DFT results

An O atom (bonded to 2 Ga and 1 Zn; 2.84 Å from the defect) at an O vacancy holding one H (charge -1; as H on metal; the missing O was bonded to 1 In, 1 Ga and 2 Zn; nearest metals Ga at 1.7 Å, Zn at 1.9 Å, In at 2.4 Å, Zn at 2.5 Å and Ga at 3.5 Å) in amorphous InGaZnO4 (cooled at 3 K/ps) was studied in r2SCAN meta-GGA (remark: not checked against measurements; a learned potential made the glass; it may ionize in a larger cell; metals trap two of the electrons, and in HSE06 such forms are almost never as stable as charge +1; without the cell's charged background, about 0.2 eV higher per unit of positive charge; with the core hole its sign may differ), where its initial-state O 1s binding-energy shift (relative to its element's mean in the defect-free film) equals -0.01 eV and its initial-state O 1s binding-energy shift (relative to the same atom without the defect) equals -0.18 eV.
Within transition-state theory on r2SCAN+rVV10, the reaction [C2H3O2]* + Mo(PhEt)2 → [C2H3O2]Mo(PhEt)* + PhEt (Mo(PhEt)2 = bis(ethylbenzene)molybdenum) at a full inhibitor layer of acetic acid (bound by AcOH + OH* → C2H3O2* + H2O; 3.4 per nm²) on amorphous SiO2 with 4.1 OH per nm² (1.45 nm² cell, gas at 10 Pa) (remark: not checked against measurements; one patch of a glass that a learned potential made; the separated products may be too high; the slab has a lower form; with estimated vibrations) is found to have a Arrhenius activation energy of desorption of the gaseous product (250 °C) of 0.46 eV, a log10 of the prefactor of desorption of the gaseous product in s⁻¹ (250 °C) of 16.2 and a log10 of the rate constant of desorption of the gaseous product in s⁻¹ (250 °C) of 11.8.